## InGaZnO4 in a low-density amorphous state at 4.75 g/cm³, O atom (bonded to 3 In at 2.01 to 2.13 Å), defect-free, quenched sample 6
LAK on r²SCAN geometries results
remark: such values missed their lab check; a learned potential made the glass
electric quadrupole coupling constant C_Q of the O-17 nucleus: 4.02 MHz